Simulation summary

DFT (PBE) predicts that CdCu$_2$O$_3$ (I-4m2, #119) has a net spin moment of 0.3 μ_B/atom. r2SCAN meta-GGA gives Ba$_2$MnAs$_2$O$_8$ (C2/m, #12) a net spin moment of 0.0 μ_B/atom. DFT-LDA gives FeSb (P6$_3$/mmc, #194) (magnetic moments reversed on every other (10-10) plane) a net spin moment of 0.0 μ_B/atom. DFT-LDA predicts that SrMn$_2$As$_2$ (P-3m1, #164) (+2% biaxial strain parallel to (0001)) (remark: not the ground state) has a net spin moment of 0.9 μ_B/atom. r2SCAN meta-GGA predicts that NiCr$_2$PtO$_6$ (Cmmm, #65) has a net spin moment of 0.6 μ_B/atom. DFT-LDA predicts that PtMn$_2$ (Immm, #71) (at the lattice parameters of PtNi$_2$) has a net spin moment of 0.0 μ_B/atom. TPSS predicts that CrTaN$_2$ (P4/mmm, #123) (magnetic moments reversed on every other (110) plane) has a net spin moment of 0.0 μ_B/atom. Measurements on unstrained Ni3Fe (Cu3Au type, Pm-3m) find a saturation moment per atom of 1.2 μB (ordered, approximate). DFT (PBEsol) predicts that L12 Ni$_3$Fe (Pm-3m, #221) (+1.6% biaxial strain parallel to (110)) has a net spin moment of 1.2 μ_B/atom. r2SCAN meta-GGA predicts that AgCu2VO4 (C2/c) has a net spin moment of 0.0 μ_B/atom. PBE+U predicts that GdY$_2$Zn$_4$Sn$_4$ (Immm, #71) has a net spin moment of 0.0 μ_B/atom. optB88-vdW predicts that Ca$_3$ZrOsO$_7$ (I4mm, #107) has a net spin moment of 0.0 μ_B/atom. DFT (PBEsol) predicts that a 2D form of VAsBr (in-plane ε$_{xx}$ = ε$_{yy}$ = +3%) has a net spin moment of 0.2 μ_B/atom. DFT-LDA gives Ru$_2$FePb (Fm-3m, #225) a net spin moment of 1.0 μ_B/atom. DFT (PBE) gives La$_2$FeAlO$_6$ (I4/m, #87) (-1.5% biaxial strain parallel to (110)) (remark: doubtful: the cells may be in different spin or electronic states, so their differences needn't come from the stated change) a net spin moment of 0.1 μ_B/atom. r2SCAN meta-GGA predicts that Ba$_3$YNiO$_6$ (R-3c, #167) has a net spin moment of 0.1 μ_B/atom. DFT (PBEsol) gives LiMn$_2$O$_3$ (C2/c, #15) (+3% biaxial strain parallel to (100)) (remark: not the ground state) a net spin moment of 1.4 μ_B/atom. revPBE predicts that layered LiNiO2 (R-3m) (+1.5% biaxial strain in the (0001) plane) has a net spin moment of 0.2 μ_B/atom. r2SCAN meta-GGA predicts that SrMn$_2$BiO$_6$ (I4mm, #107) (ferromagnetic configuration) has a net spin moment of 0.7 μ_B/atom. PBE+D3(BJ) predicts that VReS4 (P-3m1) (ε_biax = +1.5% in the (0001) plane, all other strains zero) has a net spin moment of 0.1 μ_B/atom. LAK gives Bi2MnFeO6 (R3) (+3% biaxial strain in the (0001) plane) a net spin moment of 0.8 μ_B/atom. DFT (PBEsol) gives Ba2HgFeS4 (P4/mmm) (+1% biaxial strain in the (110) plane, other dimensions held) a net spin moment of 0.4 μ_B/atom. HSE06 hybrid DFT gives a 2D form of CrTe$_2$ (remark: not the ground state) a net spin moment of 1.0 μ_B/atom. DFT (PBE) predicts that ordered CoTiSi$_{0.5}$Ge$_{0.5}$ (P-6m2, #187) (at the lattice parameters of Co$_2$Ni$_2$SiGe) has a net spin moment of 0.4 μ_B/atom. DFT (PBE) predicts that MnFeCo$_2$Ni$_4$ (Pmm2, #25) (uniaxially strained by +2% along [100]) has a net spin moment of 1.4 μ_B/atom.